Computed values

Calculations on the v_O–N_O complex in HfSiO4 in I4_1/amd, tetragonal (charge +1, atom: Hf with 6 O at 2.03 to 2.27 Å and 1 N at 2.15 Å, 2.2 Å from the defect) with DFT-r2SCAN yield a Bader charge of Hf (ground state) of 2.69 e and a change in the Bader charge of Hf (from the perfect crystal) of -0.05 e.
With LDA on r²SCAN+rVV10 geometries, we obtain for an unsupported 5-cation-layer (111) slab cleaved from ferroelectric o-HfO2 (Pca21) (polar axis c, positive face has 1 O swapped out for N and negative face gains an equal number of H⁺ per 45 Å² cell) (remark: not checked against measurements; sensitive to the arrangement of H) a vacuum level at the polarization's positive face minus that at its negative face of 0.38 eV.
With r²SCAN+rVV10, we obtain for a freestanding (100)-oriented monoclinic ZrO2 (P21/c) thin film with a thickness of 5 cation layers (pristine surface) (remark: not checked against measurements; the k-mesh can miss a band edge) an electron affinity (from the bulk band edge, face with the higher vacuum level) of 3.63 eV and an electron affinity (from the bulk band edge, face with the lower vacuum level) of 3.36 eV.
With r²SCAN+rVV10, we obtain for EtI adsorbed on TiN(111), with a full layer of O in the places of the next N (intact molecule, surface coverage 1.08 nm^-2) (remark: not checked against measurements; an idealized termination) an adsorption energy (negative if bound) of -0.39 eV.
With scalar-relativistic ωB97M-V, we obtain for a pair of neutral S and Fe atoms in vacuum (lowest potential curve found, separated-atom asymptote set to zero) (remark: not checked against measurements) an interaction energy (1.8 Å apart) of -2.584 eV.
With r²SCAN+rVV10, we obtain for one NO molecule in a-Si4O5N2 (guest stationary in the most stable position of one cell, its centre 2.89 Å from the nearest atom of the empty glass, nearest guest–host pair N–O at 2.88 Å) (remark: a learned potential made the glass; the search can miss sites where the gas takes an electron or reacts) a Bader charge of the molecule of -0.02 e, a share of the free molecule's spin that stays on it of 0.97, a bond length in the molecule of 1.166 Å, a largest displacement of an atom of the glass of 0.03 Å and a strain energy of the glass of 0.00 eV.
Calculations on iridium cluster (n = 3) on a bare RuO2(110) substrate (most favorable stacked or standing-up configuration) with DFT-PBEsol (remark: the slab's magnetism may be an artefact) yield a shortest Ir-Ir distance within the cluster of 2.32 Å, a shortest distance to a surface O atom of 2.00 Å, a net Bader charge on the cluster of 0.90 e, a net Hirshfeld spin moment on the cluster of 0.0 μB and an adhesion energy against the free cluster frozen in this shape (positive if bound) of 7.59 eV.
With DD-r²SCAN, we obtain for W on Si's site in 4H-SiC in P63mc (on the quasi-cubic site of Si, net spin 0 μB at charge +2 and 1 μB at charge +1) (remark: such values missed their lab check) a vertical emission energy if radiative (electron capture at charge +2) of 2.03 eV, a vertical photoionization energy (electron release from charge +1) of 2.71 eV, a vertical emission energy if radiative (hole capture at charge +1) of 0.79 eV and a vertical photoionization energy (hole release from charge +2) of 1.47 eV.
Calculations on the reaction CH3C(CH2)C(CH3)CHO* + O* → CH3C(CH)C(CH3)CHO* + OH* on Ru(10-15) with r²SCAN+rVV10//rev-vdW-DF2 (remark: not checked against measurements) yield a reaction energy (each species adsorbed separately) of 0.60 eV.
Calculations on the reaction O-Hf(OEt)3* → O-Hf(OH)(OEt)2* + CH2=CH2 (alkene elimination; following O-H* + Hf(OEt)4 → O-Hf(OEt)3* + EtOH; the grafted Hf is bonded to one O and one OH of the surface) on α-cristobalite SiO2(101) surface with a single-silanol density of 4.9 nm⁻² (1.63 nm² surface cell) with transition-state theory on HSE06-D3(BJ)//r²SCAN+rVV10 (remark: not checked against measurements) yield a log10 of the rate constant of crossing the barrier in s⁻¹ (from an intermediate, 100 °C) of -16.6, a log10 of the rate constant of crossing the barrier in s⁻¹ (from an intermediate, 200 °C) of -10.4, a log10 of the rate constant of crossing the barrier in s⁻¹ (from an intermediate, 300 °C) of -6.3 and a log10 of the rate constant of crossing the barrier in s⁻¹ (from an intermediate, 400 °C) of -3.4.
Calculations on a freestanding corundum-type Al2O3 (α phase, R-3c) nanosheet with (0001) faces and a thickness of 8 cation layers (indices referred to a 4.8 × 4.8 × 13.0 Å cell, 1 × (2 N substituting for 3 O) per 20 Å² surface cell on each side) with r²SCAN+rVV10 (remark: not checked against measurements; it may have no barrier to the lower form; only metastable) yield a mean bond length of N bound to 3 cations (at the face with the lower vacuum level) of 1.83 Å, a mean Bader charge of N bound to 3 cations (at the face with the lower vacuum level) of -2.36 e, a mean bond length of O bound to 3 cations (at the face with the lower vacuum level) of 1.84 Å and a mean Bader charge of O bound to 3 cations (at the face with the lower vacuum level) of -1.67 e.
With RPBE, we obtain for the hcp Ru(0001) / B20 RhSi(001) junction (listed from the bottom up, matched at 14:4 surface cells, strained by up to 0.5%, each crystal's close-packed rows turned from the last one's by 9°) (remark: the same calculation in r2SCAN missed its lab check; an idealized interface) a work of adhesion (between the lower Ru and the upper RhSi) of 2.88 J/m².
With PW6B95-D3(BJ)//ωB97X-D3(BJ), we obtain for the gas-phase addition reaction of MoOCl4 with HI giving Mo(OH)Cl4I (remark: not checked against measurements) a reaction enthalpy at 298 K of 59.7 kJ/mol.
Calculations on the gas-phase ligand exchange HfCl4 + Al(CH3)3 → Hf(CH3)Cl3 + Al(CH3)2Cl with CCSD(T)//ωB97X-D3(BJ) (remark: not checked against measurements) yield a reaction enthalpy at 298 K of 12.3 kJ/mol.
With r²SCAN with HSE06 band edges, we obtain for a P_Si center in Si2CN4 in Aea2, orthorhombic (remark: this method missed its lab check) a highest stable charge of 1 e and a lowest stable charge of -1 e.
With HSE06-D3(BJ)//r²SCAN+rVV10, we obtain for the reaction SiH2Cl2(g) → SiH2Cl* + Cl* (dissociative adsorption; SiH2Cl goes to the P atom and Cl to the Si atom) at the two atoms of one dimer (bare Si and bare P) on otherwise hydrogen-covered silicon (001)-(2×1) surface (2.36 nm² surface cell) (remark: not checked against measurements; its electronic state is in doubt) a reaction energy (from the separated reactants to the product) of -0.96 eV.